DFT results

SrPtAuIn in R3m was studied in DFT (PBEsol), where its elastic stiffness coefficient c$_{13}$ equals 28.50 GPa, its elastic stiffness coefficient c$_{33}$ equals 65.96 GPa, its elastic stiffness coefficient c$_{44}$ equals 20.37 GPa, its orientationally averaged unscreened plasma frequency equals 5.689 eV, its unscreened plasma energy in the basal plane equals 6.524 eV and its Drude plasma energy ħω_p along the c axis equals 3.457 eV.
Within DFT (PBEsol), NiZrF$_6$ in R$\bar{3}$ is found to have an average volume per atom of 15.7 Å^3/atom.
MgAg$_2$SnSe$_4$ in I$\bar{4}$2m was studied in r2SCAN+rVV10 (remark: doubtful: it includes the strain energy of another functional's geometry), where its formation energy per atom equals -0.55 eV/atom.
Within PET-OMAD-S (machine-learned potential), TiIrRuCu in Pmmm (remark: without LO-TO splitting) is found to have a maximum zone-center phonon frequency (no LO-TO splitting) of 241 cm^-1.
ordered AlP$_{0.25}$As$_{0.75}$ in R3m ((0001) biaxial strain, ε$_∥$ = +2%, ε$_⊥$ = 0) was studied in MS-PBEl, where its elastic strain energy equals 10.25 meV atom⁻¹ and its mean in-plane stress σ$_∥$ (positive = tensile) equals 3.495 GPa.
Within N12, Cu$_2$Te$_2$S in C2/m (in the unit cell of Ag$_2$Te$_2$S) (remark: doubtful: a control may not isolate what it is meant to, or may not be quite as described) is found to have a density of states N(E) averaged over approximately E$_F$ ± 0.2 eV of 0.548 states/eV per atom.
MoRu in P-6m2 was studied in DFT (PBEsol), where its average volume per atom equals 14.3 Å^3/atom.
Within DFT (r2SCAN), NbCoSi in F-43m is found to have an effective mass of electrons of 0.23 m_0.
K$_2$In$_2$SiGe$_3$O$_{12}$ in P1 was studied in DFT (r2SCAN) (remark: doubtful), where its directionally averaged hole effective mass (harmonic mean) equals 4.468 m_0.
MnSi$_4$ in Im$\bar{3}$m was studied in OFR2, where its density of states N(E) averaged over approximately E$_F$ ± 0.2 eV equals 0.545 states/eV per atom, its spin polarization near the Fermi level equals -21.68 % and its maximum spin magnetic moment on a single atom equals 1.310 μB.
Within r2SCAN+rVV10, Ti$_5$Zr in P$\bar{6}$2m (in the unit cell of Ti$_5$Ta) is found to have a theoretical energy band gap of 0.00 eV.
YPd in Cmcm was studied in DFT (PBEsol), where its average volume per atom equals 21.6 Å^3/atom.